DFT results

Task: estimate the r2SCAN result for hexagonal BaAuGe (space group P63/mmc).
Answer: spectral position of the reflectivity minimum 410 nm and reflectivity at the bottom of the spectral dip 16 %

Task: estimate the r2SCAN result for orthorhombic Cu2GaSe3 (space group Imm2).
Answer: width of the photon-energy range with hyperbolic dispersion 0.00 eV and mean imaginary part of the interband dielectric function from 800 to 2500 nm 7.7